Task: estimate the HSE06 result for hexagonal V4AuCuC2 (space group P-6m2).
Answer: average DOS within approximately ±0.4 eV of the Fermi level 0.496 states/eV per atom

Task: estimate the r²SCAN result for a neutral Mg vacancy (site 3 of 5) in Mg14InSn (space group P4/mmm) (32-atom cell).
Answer: average DOS within approximately ±0.4 eV of the Fermi level 0.384 states/eV per atom

Q: What does PBEsol give for hexagonal RuB (ruthenium monoboride) (space group P-6m2)?
A: The average DOS within approximately ±0.4 eV of the Fermi level is 0.296 states/eV per atom.

Q: What does MS-B86bl give for a Cd-for-Zn substitution (Cd_{Zn}) (next to 4 Mg and 8 Pt) in tetragonal MgPt4Zn3 (space group I4/mmm) (site fraction 1/15)?
A: The average DOS within approximately ±0.4 eV of the Fermi level is 0.231 states/eV per atom.

Task: estimate the PBEsol result for full-Heusler ScAu2Al.
Answer: average DOS within approximately ±0.4 eV of the Fermi level 0.410 states/eV per atom

Task: estimate the HISS result for a Nb-for-Zr substitution (Nb_{Zr}) (8-fold site) in hexagonal Zr5Pt3 (space group P63/mcm) (site fraction 1/20).
Answer: average DOS within approximately ±0.4 eV of the Fermi level 0.512 states/eV per atom

Q: What does LDA give for tetragonal V2CoRu (space group P4/mmm)?
A: The average DOS within approximately ±0.4 eV of the Fermi level is 1.383 states/eV per atom, the spin polarization P close to the Fermi level is 12.03 % and the largest single-site spin moment (m_max) is 1.182 μ_B.

Q: What does r²SCAN give for a neutral Cu vacancy in CrPt9Cu2 (space group P4/mmm) (48-atom cell)?
A: The average DOS within approximately ±0.4 eV of the Fermi level is 0.937 states/eV per atom, the spin polarization P close to the Fermi level is 17.22 %, the total spin magnetic moment of the cell is 13.82 μ_B and the largest single-site spin moment (m_max) is 3.167 μ_B.

Task: estimate the LDA result for monoclinic Sn8Ge4Pb3Si (space group Pm).
Answer: average DOS within approximately ±0.4 eV of the Fermi level 0.151 states/eV per atom

Q: What does PBEsol give for monoclinic Hf2WTiO8 (space group Pm)?
A: The average DOS within approximately ±0.4 eV of the Fermi level is 0.408 states/eV per atom and the largest single-site spin moment (m_max) is 0.000 μ_B.

Task: estimate the r²SCAN+rVV10 result for a neutral vacancy on the As sublattice (v_{As}) in tetragonal VPd5As (space group P4/mmm) (28 atoms/cell).
Answer: average DOS within approximately ±0.4 eV of the Fermi level 0.495 states/eV per atom, spin polarization P close to the Fermi level 47.40 %, total spin magnetic moment of the cell 6.272 μ_B and largest single-site spin moment (m_max) 1.735 μ_B

Task: estimate the PBEsol result for CaCo2Si2N (space group I4/mmm).
Answer: average DOS within approximately ±0.4 eV of the Fermi level 0.488 states/eV per atom